Simulation summary

Q: What does r²SCAN give for Na2YScSe3S (Pm)?
A: The mean separation ⟨d⟩ between selenium and its 6 closest neighbors is 2.884 Å and the mean separation ⟨d⟩ between sulfur and its 6 closest neighbors is 2.840 Å.

Task: estimate the r²SCAN result for Na3In3Se4S2 (C2/m).
Answer: mean separation ⟨d⟩ between selenium and its 6 closest neighbors 2.882 Å and mean separation ⟨d⟩ between sulfur and its 6 closest neighbors 2.821 Å